Computed values

| crystal | symmetry | method | result |
|---|---|---|---|
| Zr4As2O13 | C2 | DFT (r2SCAN) | calculated band gap 3.98 eV |
| Pd₈Au₇In₃ | No. 65 | vdW-DF-cx | net moment 0.00 μB/atom |
| Co₃RuPd₂ | No. 11 | DFT (r2SCAN) | largest atomic moment 2.13 μB; magnetisation 1.05 T; size of the spin polarisation at Fermi level 27 %; lead of parallel spins over the best other order 6 meV per magnetic atom |
| CsRh₄ZnGaAs₂ | No. 123 | DFT (r2SCAN) | net moment 0.00 μB/atom |